Crystal, Space group, Functional, Result
trigonal Ca3Te2S, "P-3m1, #164", r2SCAN+rVV10 and r2SCAN, Fröhlich coupling constant α for electrons 1.22; Eb (electron polaron) 40 meV; m*_pol (electron) 0.49 m0; valence-band Fröhlich constant 1.34; hole polaron stabilization energy 44 meV; effective mass of the hole polaron 0.71 m0
monoclinic ZnBaB2O5, "C2, #5", DFT (r2SCAN), Fröhlich coupling constant α for electrons 2.79; Eb (electron polaron) 142 meV; m*_pol (electron) 0.92 m0; mean LO phonon frequency ωLO 49 meV